First-principles data

- monoclinic ordered Pd3Te0.5Se3.5 [No. 8]: HSE06+D3(BJ) (remark: doubtful: it includes the strain energy of another functional's geometry) alloy formation enthalpy from the R-3m parent compounds Pd3Te4 and Pd3Se4 4.345 meV per atom
- tetragonal AuNiBaP [No. 129]: PBEsol DOS near EF (about ±0.2 eV) 0.625 states/eV per atom
- orthorhombic In2IrBa [No. 63], (110) facet, 4.1 Å thick film: PBEsol DOS near EF (about ±0.2 eV) 0.548 states/eV per atom
- Cu4InSb [F-43m]: r2SCAN+SOC computed highest occupied to lowest unoccupied eigenvalue gap 0.000 eV
- tetragonal Cu6LuO8 [No. 139]: PBEsol DOS near EF (about ±0.4 eV) 0.453 states/eV per atom
- triclinic RuMo2Se4 [No. 2], Re-for-Mo substitution (ReMo) (site 1 of 2), 1 out of 8: OFR2 computed largest spacing between adjacent energy levels near the Fermi level 0.529 eV, computed highest occupied to lowest unoccupied eigenvalue gap 0.000 eV [lab value: undoped RuMo2Se4 (Chevrel phase, R-3): band gap 1.3 eV]
- monoclinic Al5InN3As3 [No. 8], Sb-for-As substitution (SbAs) (site 2 of 3), with 16.7% antimony: r²SCAN lattice parameter a 13.43 Å, b 3.654 Å, cell parameter along the c axis 8.641 Å, average nearest-neighbor distance at the 4-coordinate dopant site 2.541 Å, relative variation of the volume per atom 2.425 %
- tetragonal Cr2W [No. 139], (001) facet, 8.8 Å thick film: PBEsol surface formation energy 3.82 J/m^2